First-principles data

InMgCa₄ (space group C2/m) by r2SCAN => 400–700 nm absorption cross section per volume of a sphere in water in the small-particle limit 47 μm²/μm³, 700–1350 nm absorption cross section per volume of a sphere in water in the small-particle limit 4.6 μm²/μm³
VNbCa₂O₆ (space group P2₁/c) by r2SCAN+U => mh* (9° from c) 7.3 m₀, hole effective mass along the b axis 7.3 m₀, mh* (9° from a*) 8.8 m₀